First-principles data

| compound | space group | case | functional | remark | result |
|---|---|---|---|---|---|
| InGaAsBi(11-20) slab | R3m | 11.0-Å-thick slab | PBEsol+D3(BJ) | doubtful: it includes the strain energy of another functional's geometry | specific surface energy 0.69 J/m² |
| ScGaN2 | C2/m | - | PBE | - | mass per unit volume 5.511 g/cm3; mean nearest-neighbour distance 2.155 angstrom; a-axis length 10.33 angstrom; cell length b 3.120 angstrom; c 5.400 angstrom; β (conventional cell) 98.90 degrees |